Computed values

According to r2SCAN, orthorhombic Pt5Ir in Cmmm, No. 65 has an interband ε_2 at 3 eV of 12 and an interband ε_2 at 5 eV of 4.4. At the r²SCAN shifted to the HSE06 gap level, monoclinic NpSc2Na2S6 in C2/m, No. 12 shows a static index of refraction (electronic only) of 2.25, a high-frequency dielectric constant of 5.05, a real refractive index (589 nm) of 2.36, a long-wavelength Δn of 0.214, a birefringence (λ = 589 nm) of 0.264 and a constringence of 15. According to r2SCAN, hexagonal AlTa4C2P in P-6m2, No. 187 (remark: metallic, and in good metals electrons carry most of the heat) has a B/G of 1.60, a longitudinal acoustic velocity of 5.75 km/s, a transverse speed of sound of 3.36 km/s, a mean acoustic wave velocity of 3.72 km/s, a Debye characteristic temperature of 460 K and a κ_min of 1.2 W/(m K). At the r²SCAN shifted to the HSE06 gap level, orthorhombic ScMgCuSe3 in Cmcm, No. 63 shows a RI at 589 nm (along a) of 3.29, a RI at 589 nm (along b) of 3.43 and a c-axis refractive index at 589 nm of 3.38. According to r2SCAN, tetragonal Ga5RhSc2 in I4/mmm, No. 139 has a scandium electric field gradient (V_zz) of -1.63 ×10²¹ V/m², a quadrupole asymmetry parameter for scandium of 0.01, an absolute value of the nuclear quadrupole coupling constant of scandium of 8.68 MHz and a highest nuclear quadrupole resonance frequency of scandium of 1.86 MHz. At the HSE06 level, tetragonal Sn2InTe4 in I-42d, No. 122 shows a calculated VBM–CBM gap of 0.00 eV. According to r2SCAN, hexagonal NiMg2As2 in P6_3/mmc, No. 194 has an ε_1 at 633 nm of -2.6 and an imaginary dielectric function ε_2(633 nm) of 8.7. At the r²SCAN+rVV10 level, orthorhombic ZrCuBa2S5 in Cmc2_1, No. 36 shows an ω_p of 1.56 eV, a root-mean-square Fermi velocity of 2.34 ×10⁵ m/s, a ρλ of 50.0 ×10⁻¹⁶ Ω m², a minimum plasma energy ħω_p of 0.37 eV, a largest intraband plasma frequency of 2.36 eV and a product of resistivity and electron mean free path along the most favourable axis of 23.2 ×10⁻¹⁶ Ω m². At the r²SCAN+rVV10 level, RbPuGeS3 in P21/m shows a m_h* along b of 5.3 m_e and an effective hole mass 2° away from the [101] direction of 46 m_e. At the r2SCAN level, orthorhombic Al3ZnSc3 in Imm2, No. 44 shows an elastic modulus c44 of 71.0 GPa, an elastic modulus c55 of 49.6 GPa and an elastic modulus c66 of 85.1 GPa. At the r2SCAN level, hexagonal In3CuZr5 in P-62m, No. 189 shows an indium 5p occupation number per atom of 2.5 and a band center ε_5p − E_F of occupied In states of -1.83 eV. At the r2SCAN level, tetragonal SnZn2GeN4 in I-4, No. 82 shows a tin electric field gradient (V_zz) of -3.51 ×10²¹ V/m², a quadrupole asymmetry parameter for tin of 0.00, a germanium electric field gradient (V_zz) of -0.44 ×10²¹ V/m², a quadrupole asymmetry parameter for germanium of 0.00, an absolute value of the nuclear quadrupole coupling constant of germanium of 2.08 MHz and a highest nuclear quadrupole resonance frequency of germanium of 0.347 MHz. At the r²SCAN+U level, monoclinic VMn2Sr3O9 in P2/c, No. 13 shows a manganese electric field gradient (V_zz) of -2.14 ×10²¹ V/m², a quadrupole asymmetry parameter for manganese of 0.38, an absolute value of the nuclear quadrupole coupling constant of manganese of 17.1 MHz, a highest nuclear quadrupole resonance frequency of manganese of 4.99 MHz, a vanadium electric field gradient (V_zz) of 1.03 ×10²¹ V/m² and a quadrupole asymmetry parameter for vanadium of 0.68. According to r2SCAN, LaRh2In in P4/mmm has an average Bader charge of La of 1.33 e, an average Bader charge of Rh of -0.81 e and an average Bader charge of In of 0.28 e. According to r2SCAN, orthorhombic GaPt9La2 in Cmmm, No. 65 has an interband ε_2 at 3 eV of 14 and an interband ε_2 at 5 eV of 7.2. At the r2SCAN level, Ca2RuSn2 in C2/m shows an interband ε_2 at 3 eV of 9.0 and an interband ε_2 at 5 eV of 6.1. At the r2SCAN level, Ba2CaUO6 in P21/c shows a conduction-band density-of-states effective mass of 46 m_e, an effective density of states in the conduction band at 300 K of 8e+21 cm^-3, a ΔE to next CB of 0.00 eV, a hole mass of 3.0 m_e, a hole DOS effective mass of 8.2 m_e and an effective density of states at the valence band edge at 300 K of 5.9e+20 cm^-3. At the r2SCAN level, orthorhombic Fe6SiB2 in Immm, No. 71 shows an E_form of -0.18 eV per atom. At the r²SCAN+U level, orthorhombic nickel(III) phosphate in Cmcm, No. 63 shows a total magnetic moment per atom of 0.44 Bohr magnetons per atom. According to r²SCAN+U+rVV10 shifted to the HSE06 gap, orthorhombic CrRb5Cl8 in Cmmm, No. 65 has a static index of refraction (electronic only) of 1.54, a high-frequency dielectric constant of 2.37, a real refractive index (589 nm) of 1.56, a long-wavelength Δn of 0.009, a birefringence (λ = 589 nm) of 0.010 and a constringence of 35. At the r²SCAN+rVV10 level, C14H12MnN2O6 in P21/c shows an elastic modulus c44 of 9.5 GPa, an elastic modulus c55 of 21.0 GPa, an elastic modulus c66 of 18.2 GPa, an elastic modulus c15 of 50.1 GPa, an elastic modulus c25 of 9.6 GPa and an elastic modulus c35 of 7.8 GPa. At the r2SCAN level, trigonal Hf6ON2 in P-31m, No. 162 shows a CIE 1976 lightness of 72, a CIELAB a* of -2, a b* of 4 and a CIELAB chroma of 5. At the r2SCAN level, Eu2BiS4 in Pnma shows a europium 5d occupation number per atom of 1.6, a europium 4f occupation number per atom of 6.6, a band center ε_4f − E_F of occupied Eu states of -0.60 eV, a bismuth 6s occupation number per atom of 1.9, a band center ε_6s − E_F of occupied Bi states of -10.27 eV and a bismuth 6p occupation number per atom of 2.1. At the r²SCAN+U shifted to the HSE06 gap level, perovskite VCdO3 shows a RI at 589 nm (along a) of 3.10, a RI at 589 nm (along b) of 2.59 and a c-axis refractive index at 589 nm of 3.03. At the r²SCAN+rVV10 level, rhombohedral Ga2Zn2SrBa2 in R-3m, No. 166 shows a gallium 4p occupation number per atom of 3.5 and a band center ε_4p − E_F of occupied Ga states of -1.53 eV. At the r2SCAN level, cubic Zn2V3N in P4_132, No. 213 shows a CIE 1976 lightness of 77, a CIELAB a* of 2, a b* of 0.00 and a CIELAB chroma of 2. According to r²SCAN+rVV10, Ca2CdSb2 in Pnma has a b-axis electron effective mass of 0.13 m_e, an electron m* (∥ a) of 1.1 m_e and an effective electron mass in the c direction of 1.2 m_e. At the r2SCAN level, orthorhombic Ru6Nb5Ta in Cmmm, No. 65 shows a tantalum electric field gradient (V_zz) of 2.64 ×10²¹ V/m², a quadrupole asymmetry parameter for tantalum of 0.37, an absolute value of the nuclear quadrupole coupling constant of tantalum of 203 MHz and a highest nuclear quadrupole resonance frequency of tantalum of 42.8 MHz. At the r2SCAN level, orthorhombic MgCaBa3 in Cmcm, No. 63 shows a volume per atom of 51.8 Å³ per atom. At the r2SCAN level, trigonal Al2NbHf3C2 in P3m1, No. 156 shows an elastic shear modulus of 116 GPa, a Young's modulus E of 279 GPa, a Poisson's ratio (μ) of 0.20, a crystal density of 9.18 g/cm^3, a bulk modulus under hydrostatic loading of 154 GPa and a universal anisotropic index of 0.05. According to r2SCAN, rhombohedral Mo2VNb2 in R-3m, No. 166 has an elastic shear modulus of 71.9 GPa, a Young's modulus E of 194 GPa, a Poisson's ratio (μ) of 0.35, a crystal density of 8.90 g/cm^3, a bulk modulus under hydrostatic loading of 213 GPa and a universal anisotropic index of 0.90. According to r2SCAN, rhombohedral PtRh3Mn4 in R-3m, No. 166 has a Mn spin moment magnitude (with SOC) of 3.94 μ_B.